Formula	Symmetry	Functional	E_form [eV per atom]	observed
CaCo2O5Sr	Pmc2_1	r2SCAN	-2.12	-
Cr5O8	P-1	r2SCAN+U	-2.28	-
AuCl10Cs4Sb	Cmmm	r2SCAN+rVV10	-1.64	-
cubic BN	-	vdW-DF-cx	-1.36	formation enthalpy = -266.8 kJ/mol (cubic (c-BN), 298 K, fluorine combustion calorimetry)